Computed values

compound & case & theory & remark & result \\
\hline
gaseous SiF2I & name: difluoroiodosilyl radical & PBE0-D3(BJ)//ωB97X-D3(BJ) & not checked against measurements & vertical ionization energy 9.34 eV; vertical electron affinity 1.86 eV; adiabatic electron affinity 2.76 eV; anion vertical detachment energy 3.40 eV \\
gaseous CaF & name: calcium monofluoride & r2SCAN-D4//ωB97X-D3(BJ) & not checked against measurements & vertical ionization energy 5.78 eV; adiabatic ionization energy 5.70 eV; vertical electron affinity 0.82 eV; adiabatic electron affinity 0.83 eV; anion vertical detachment energy 0.87 eV \\
gaseous HONO & name: nitrous acid & PBE0-D3(BJ)//ωB97X-D3(BJ) & - & vertical ionization energy 11.47 eV; adiabatic ionization energy 10.65 eV \\
gaseous TaF3(OH) & name: trifluoro(hydroxo)tantalum & B2GP-PLYP-D3(BJ)//ωB97X-D3(BJ) & not checked against measurements & vertical ionization energy 8.39 eV; adiabatic ionization energy 6.93 eV; vertical electron affinity 0.80 eV; adiabatic electron affinity 1.52 eV; anion vertical detachment energy 2.17 eV \\